Computed values

Task: estimate the HSE06 on r2SCAN geometries result for an In atom (bonded to 6 O; 3.59 Å from the defect) at interstitial H (charge -1; as H on metal; nearest metals Ga at 1.6 Å, Ga at 2.3 Å, In at 2.5 Å, Ga at 3.0 Å and Ga at 3.2 Å) in non-crystalline InGaZnO4 formed by cooling at 270 kelvin per picosecond (remark: such values missed their lab check, which had only other elements; a learned potential made the glass; usually not the lowest form at this charge).
Answer: ¹¹⁵In NMR quadrupolar coupling parameter C_Q -45 MHz